Computed values

MACE-MPA-0 (machine-learned potential) predicts that Sr8NbRuO12 in No. 148 has a formation energy per atom of -2.69 eV per atom. PET-OMat-S (machine-learned potential) predicts that inverse trirutile WV2O6 (uniaxially strained by +1.5% along [100]) has a strain energy per atom of 1.137 meV per atom and a σ_uniaxial (tensile > 0) of 2.181 GPa. WC predicts that MnTiVO4 in No. 8 has a density of states within about 0.2 eV of the Fermi energy of 0.283 states/eV per atom, an electron spin polarization in an energy window around EF of -40.74 % and a maximum local spin moment of 4.244 Bohr magnetons. DFT (LDA) gives ordered Al0.5Ga0.5Ni3 in No. 123 (remark: doubtful: it includes the strain energy of another functional's geometry) a formation energy per atom of -0.39 eV per atom. DFT-r2SCAN gives La2Fe17 in No. 166 (+2% (0001) biaxial strain) a density of states within about 0.4 eV of the Fermi energy of 0.700 states/eV per atom, an electron spin polarization in an energy window around EF of -57.25 % and a maximum local spin moment of 2.740 Bohr magnetons. DFT-r2SCAN gives La3AsS3 in No. 11 a volume of 29.2 A^3/atom. DFT-PBEsol gives lead(II) sulfide in No. 38 ((001) in-plane biaxial strain of +1.5%, no out-of-plane cell relaxation) a strain energy per atom of 1.473 meV per atom and a mean in-plane stress σ∥ (positive = tensile) of 0.594 GPa. PET-OMAD-S (machine-learned potential) predicts that Hg2SnSiAs4 in No. 39 has a VRH shear modulus G of 21.97 GPa, a Young's modulus E in the Hill approximation of 58.28 GPa, a highest Γ-point phonon frequency of the simulation cell of 387.3 cm^-1, an E − E(I-4 ordering) of 38.71 meV per atom, a ν_VRH of 0.327 and a polycrystalline P-wave velocity of 3.559 km/s. DFT-HSE06 gives Co7Ni5 in No. 25 (uniaxially strained by +1% along [001]) (remark: doubtful: the cell isn't fully relaxed) a density of states within about 0.4 eV of the Fermi energy of 0.316 states/eV per atom, an electron spin polarization in an energy window around EF of -29.46 %, a maximum local spin moment of 2.261 Bohr magnetons, a strain energy per atom of -23.15 meV per atom and a σ_uniaxial (tensile > 0) of -0.554 GPa. DFT-r2SCAN gives Ga6AlN3As4 in No. 44 a density ρ of 5.421 g/cm^3, an average nearest-neighbor distance of 2.202 Å, an a-axis length of 3.685 Å, a lattice parameter b of 3.688 Å, a lattice parameter c of 35.48 Å and an average of the 4 shortest interatomic distances from the N site of 2.073 Å. DFT-PBEsol gives VCu in No. 123 (keeping the VPt lattice) a density of states within about 0.2 eV of the Fermi energy of 1.354 states/eV per atom and an average electron speed at the Fermi level of 3.195 10⁵ m/s. MACE-MPA-0 (machine-learned potential) predicts that AgCd2GaTe4 in No. 121 has a formation energy per atom of -0.40 eV per atom. DFT-HSE06 predicts that Sc4CSeS2 in No. 69 has a density of states within about 0.4 eV of the Fermi energy of 0.301 states/eV per atom. PBEsol+DMFT predicts that LaCoPb in P4/nmm has a largest long-lived d-shell local moment in the paramagnetic state of 0.936 Bohr magnetons, a highest instantaneous on-site magnetic moment of the d electrons of 1.613 Bohr magnetons and a mass enhancement m*/m of 2.983. EAM (force field) gives Co2Pb3 in No. 164 (remark: doubtful: it relaxed to a cell whose proportions differ from the given one's by over 8%) a lowest zone-centre optic mode frequency (negative when imaginary) of 57.99 cm^-1. vdW-DF3-opt2 predicts that GeSi10C5 in P3m1 has a density of states within about 0.4 eV of the Fermi energy of 0.197 states/eV per atom. DFT-PBEsol predicts that Pb3HgSSe3 in No. 6 (keeping the Cd3HgSSe3 lattice) (remark: doubtful: the gap is so narrow that the bands may be crossed or inverted) has a calculated smallest valence-to-conduction band gap at the same k-point of 0.308 eV. DFT-PBEsol gives Al4InGaP4As2 in No. 8 (uniaxially strained by +1.5% along [001]) a reciprocal of the direction-averaged inverse hole effective mass of 0.245 mₑ, a strain energy per atom of 1.668 meV per atom and a σ_uniaxial (tensile > 0) of 1.656 GPa. MS2 predicts that Mo5Al2C2N in No. 166 (under 5 GPa pressure) has a calculated E_gap of 0.00 eV. PET-OMat-S (machine-learned potential) gives B7As3Sb4 in No. 146 (-3.6% (0001) biaxial strain) a strain energy per atom of 39.90 meV per atom and a mean in-plane stress σ∥ (positive = tensile) of -11.61 GPa. PET-OMAD-S (machine-learned potential) gives In2AlAsSb2 in No. 22 a volume of 23.9 A^3/atom. MACE-MPA-0 (machine-learned potential) predicts that SrCd4Mg in No. 123 has a bulk modulus B0 of 29 GPa. DFT-PBEsol predicts that Ta5Nb4 in No. 139 has a density of states within about 0.2 eV of the Fermi energy of 1.347 states/eV per atom. PBEsol+SOC gives β-cobalt pyrophosphate a maximum local spin moment of 2.631 Bohr magnetons and a max. abs. orbital moment on a single atom of 0.291 Bohr magnetons.